Calculated properties

When GaAl2Sb2As [P3m1] (under biaxial strain of +3% in the (10-10) plane) is calculated with PBEsol+D3(BJ), the lowest Γ-point phonon frequency excluding acoustic modes (imaginary reported as negative) is 43.77 cm⁻¹.
When Ti2VCN2 [P-3m1] (+1.6% uniaxial strain along [0001], other dimensions held) is calculated with optB88-vdW (remark: doubtful), the DOS near E_F (about ±0.2 eV) is 0.500 states/eV per atom.
We ran r²SCAN+D3(BJ) on Ga6Al2TeSe7 [P3m1] (at 4 GPa) and found that its volume change is -9.089 %.
When CSi7 [Amm2] (+1% [010] uniaxial strain) is calculated with r²SCAN, the DOS near E_F (about ±0.2 eV) is 0.072 states/eV per atom.